DFT results

crystal & case & theory & remark & lower-bound estimate of the decadic logarithm of the uptake-rate ratio of CoSi2(111) to HfO2 at 550 °C & upper bound of the log10 uptake-rate ratio of CoSi2(111) to HfO2 at 550 °C \\
\hline
bare CoSi2(111), ending in a Si-Co-Si trilayer versus amorphous HfO2 with 6.7 OH per nm² & initial uptake of MoO2Cl2 with no inhibitor, precursor at 10 Pa & transition-state theory on rev-vdW-DF2//r2SCAN+rVV10 (no better than guessing on published processes) & this method missed its lab check on sticking probabilities; first steps on ideal surfaces, not a film's selectivity; one patch of a glass that a learned potential made; the limits are for a further step that takes 1 s or no time; this approach missed its lab check on selectivity; uptake on CoSi2(111) may be too high & -3.3 & 0.4 \\